According to DFT-r2SCAN, Ge3Si (R-3m) (+1.5% (0001) biaxial strain) has an E_strain of 5.932 meV per atom and a ⟨σ∥⟩ (tension positive) of 2.775 GPa. According to HSE03, Sc5AlN6 (P2/m) has a computed Eg (direct) of 0.929 eV. According to DFT-PBEsol, GaVC2 (P63mc) (remark: without LO-TO splitting) has a highest optical phonon frequency at Γ of 829 cm^-1. At the DFT-PBEsol level, Mg3Zn3SSe5 (P3m1) (keeping the Cd3Zn3SSe5 lattice) shows an electron effective mass of 0.15 m₀.